Computed values

Compound & Symmetry & System & Functional & Remark & Formation energy per atom [eV/atom] & expt. \\
\hline
rutile-type tungsten dioxide & - & - & LDA & doubtful: it includes the strain energy of another functional's geometry & -2.30 & WO2 (P21/c): formation enthalpy -589.5 kJ/mol, or -2.037 eV/atom (298.15 K) \\
Ta$_{3}$CaPb$_{2}$O$_{9}$ & P4/mmm, #123 & - & GGA-PBEsol & - & -2.37 & - \\
PtTaS$_{4}$ & P2/m, #10 & - & r²SCAN+rVV10 & doubtful: it includes the strain energy of another functional's geometry & -0.76 & - \\
MoZr$_{3}$Si$_{4}$ & Pm, #6 & - & SCAN & doubtful: it includes the strain energy of another functional's geometry & -0.71 & - \\
MnCr$_{11}$P$_{6}$ & Imm2, #44 & - & GGA-PBE & - & -0.41 & - \\
Hf2ZrTi2N5 & Imm2 & - & GGA-PBEsol & doubtful: it includes the strain energy of another functional's geometry & -1.92 & - \\
Li$_{6}$S$_{2}$HI & C2, #5 & - & LDA & doubtful: it includes the strain energy of another functional's geometry & -1.14 & - \\
TiCr3N2 & Imm2 & - & PET-OMat-S (machine-learned potential) & doubtful: it relaxed to a cell whose proportions differ from the given one's by over 8% & -0.59 & - \\
TlZn$_{3}$PAs$_{2}$ & P$\bar{6}$m2, #187 & - & r²SCAN & - & -0.09 & - \\
Ni$_{2}$BaN$_{2}$O$_{8}$ & R$\bar{3}$, #148 & - & PW91 & doubtful: it includes the strain energy of another functional's geometry & -0.74 & - \\
Ca$_{4}$Cl$_{5}$F$_{3}$ & P$\bar{4}$3m, #215 & - & r²SCAN & - & -3.08 & - \\
ordered GaTe$_{0.5}$Se$_{0.5}$ & P3m1, #156 & P3m1 order with 33% unlike pairs & PET-OMat-S (machine-learned potential) & doubtful: it includes the strain energy of another functional's geometry & -0.44 & - \\
titanium orthosilicate (TiSiO$_{4}$) & I$\bar{4}$, #82 & - & revPBE & - & -2.84 & - \\
Sn$_{4}$As & I4/mmm, #139 & - & PBE+rVV10L & - & 0.02 & - \\
Au$_{2}$PbO$_{4}$ & I4$_{1}$/a, #88 & - & PW91 & - & -0.55 & - \\
Fe$_{5}$CuSe$_{6}$ & P$\bar{3}$m1, #164 & - & GGA-PBE & doubtful: it includes the strain energy of another functional's geometry & 0.09 & - \\
NiLi$_{4}$TeO$_{6}$ & C2, #5 & - & PBE+U & - & -2.01 & - \\
RuCdAs$_{2}$ & R3m, #160 & - & GGA-PBEsol & - & 0.27 & - \\
BiSb$_{3}$S$_{6}$ & R3m, #160 & - & PET-OMAD-S+D3(BJ) (machine-learned potential) & - & -0.40 & - \\
Nb$_{6}$TaP$_{7}$ & R$\bar{3}$m, #166 & - & PET-MAD-S 1.6 (machine-learned potential) & - & -0.66 & - \\
PdAgNiIn & P3m1 & - & PET-OMat-S (machine-learned potential) & - & 0.03 & - \\
NiPtCo$_{2}$Fe$_{4}$ & C2/m, #12 & - & GGA-PBE & - & -0.05 & - \\
IrCoW & Imma, #74 & - & GGA-PBEsol & - & 0.04 & - \\
MoSnS$_{4}$ & P$\bar{6}$m2, #187 & - & r²SCAN+D3(BJ) & - & -0.57 & - \\